Calculated properties

Compound  Symmetry  Case  Functional  Remark  Result
Li2IrSi3  P63/mmc  (10-10) surface, 12.9 Å film  r2SCAN meta-GGA  -  mean distance to the nearest neighbour 2.519 Å; distance between the film's outermost nuclei 11.55 Å; shortest distance between two atoms 2.368 Å
(100) Pt2Ag surface  P2_1/m  film thickness 8.1 Å  r2SCAN meta-GGA  -  mean distance to the nearest neighbour 2.728 Å; distance between the film's outermost nuclei 6.250 Å; shortest distance between two atoms 2.688 Å
(100) Fe5Co3 surface  I4/mmm  film thickness 7.9 Å  r2SCAN meta-GGA  -  mean distance to the nearest neighbour 2.415 Å; distance between the film's outermost nuclei 6.278 Å; shortest distance between two atoms 2.377 Å
(10-10) Y3ZnGa3Ge2 surface  P-62m  film thickness 12.2 Å  r2SCAN meta-GGA  -  mean distance to the nearest neighbour 2.709 Å; distance between the film's outermost nuclei 10.78 Å; shortest distance between two atoms 2.567 Å
(11-20) HgZn2Te3 surface  P3m1  film thickness 6.6 Å  r2SCAN meta-GGA  -  mean distance to the nearest neighbour 2.637 Å; distance between the film's outermost nuclei 5.122 Å; shortest distance between two atoms 2.590 Å
(10-10) Mg6Pt2Ag surface  P-3m1  film thickness 4.0 Å  r2SCAN meta-GGA  -  mean distance to the nearest neighbour 2.580 Å; distance between the film's outermost nuclei 2.979 Å; shortest distance between two atoms 2.508 Å
Mg2Zn3Al2  -  (010) film, about 10 Å thick (on the ordered crystal's own axes), with Cd for the outermost Mg  DFT (PBEsol)  -  mean distance to the nearest neighbour 2.776 Å; height between the outermost atoms 8.841 Å; distance from a replaced site to the nearest atom of the rest of the film 2.823 Å
(001) La5YIn6 surface  Immm  film thickness 8.2 Å  r2SCAN meta-GGA  -  mean distance to the nearest neighbour 3.342 Å; distance between the film's outermost nuclei 5.841 Å; shortest distance between two atoms 3.285 Å
Mn3Sn2  -  slab cut parallel to the (10-11) plane, thickness of about 9 Å, with substitution of the outermost Sn by Ga  DFT (PBEsol)  doubtful  mean distance to the nearest neighbour 2.434 Å; height between the outermost atoms 7.532 Å; distance from a replaced site to the nearest atom of the rest of the film 2.507 Å
(100) Pd2SnP surface  Pnma  film thickness 13.8 Å  r2SCAN meta-GGA  -  mean distance to the nearest neighbour 2.464 Å; distance between the film's outermost nuclei 12.53 Å; shortest distance between two atoms 2.351 Å
Sn2NiF6  P-3  freestanding sheet, layer number N = 1  r²SCAN+rVV10  -  mean distance to the nearest neighbour 2.064 Å; height between the outermost atoms 1.754 Å; lattice constant a 5.817 Å
(10-10) Sc4RhPd2Au surface  R-3m  film thickness 6.7 Å  r2SCAN meta-GGA  -  mean distance to the nearest neighbour 2.688 Å; distance between the film's outermost nuclei 5.338 Å; shortest distance between two atoms 2.595 Å
(010) Cs2SnZn2Te4 surface  C2/m  film thickness 9.0 Å  HSE06 hybrid DFT  -  mean distance to the nearest neighbour 2.898 Å; distance between the film's outermost nuclei 7.270 Å; shortest distance between two atoms 2.507 Å
Fe2Ga2S5  P6_3/mmc  freestanding sheet, 2L  r²SCAN+rVV10  not the ground state  mean distance to the nearest neighbour 2.316 Å; height between the outermost atoms 26.78 Å; mean spacing of the layers 14.99 Å
(010) Y2IrNi surface  Amm2  film thickness 5.8 Å  r2SCAN meta-GGA  -  mean distance to the nearest neighbour 2.646 Å; distance between the film's outermost nuclei 4.029 Å; shortest distance between two atoms 2.396 Å
(010) Ti4Ir3 surface  P-1  film thickness 11.5 Å  r2SCAN meta-GGA  -  mean distance to the nearest neighbour 2.559 Å; distance between the film's outermost nuclei 10.58 Å; shortest distance between two atoms 2.453 Å
(010) InAl4As3Sb2 surface  Cm  film thickness 4.2 Å  HSE06 hybrid DFT  -  mean distance to the nearest neighbour 2.467 Å; distance between the film's outermost nuclei 3.277 Å; shortest distance between two atoms 2.390 Å
HoSI  Pmmn  freestanding sheet, layer number N = 1  rVV10  doubtful: the cells may be in different spin or electronic states, so their differences needn't come from the stated change  mean distance to the nearest neighbour 2.832 Å; lattice constant b 5.339 Å
(100) Zr2TiGeO8 surface  Imm2  film thickness 9.9 Å  HSE06 hybrid DFT  -  mean distance to the nearest neighbour 1.899 Å; distance between the film's outermost nuclei 9.127 Å; shortest distance between two atoms 1.800 Å
(110) RuNi3Al4 surface  P4/mmm  film thickness 6.2 Å  r2SCAN meta-GGA  -  mean distance to the nearest neighbour 2.454 Å; distance between the film's outermost nuclei 4.273 Å; shortest distance between two atoms 2.355 Å
(100) Ga2AlAs3 surface  C2  film thickness 12.0 Å  HSE06 hybrid DFT  -  mean distance to the nearest neighbour 2.443 Å; distance between the film's outermost nuclei 10.53 Å; shortest distance between two atoms 2.423 Å
(11-20) Nb3WC4 surface  R-3m  film thickness 4.7 Å  r2SCAN meta-GGA  -  mean distance to the nearest neighbour 2.131 Å; distance between the film's outermost nuclei 3.186 Å; shortest distance between two atoms 2.063 Å
Co3Ga  -  (100) film, about 7 Å thick, with Al for the outermost Ga  DFT (PBEsol)  -  mean distance to the nearest neighbour 2.402 Å; height between the outermost atoms 5.589 Å; distance from a replaced site to the nearest atom of the rest of the film 2.513 Å
(110) Ti3Se4 surface  C2/m  film thickness 6.7 Å  r2SCAN meta-GGA  -  mean distance to the nearest neighbour 2.458 Å; distance between the film's outermost nuclei 6.205 Å; shortest distance between two atoms 2.402 Å